DFT results

ordered W0.75Mo0.25STe0.5Se0.5 [Pm]; r2SCAN (remark: doubtful: it includes the strain energy of another functional's geometry); energy of mixing ΔE_mix (reference states: W3MoS4Se4 and W3MoS4Te4, both in space group Pm) -0.370 meV atom⁻¹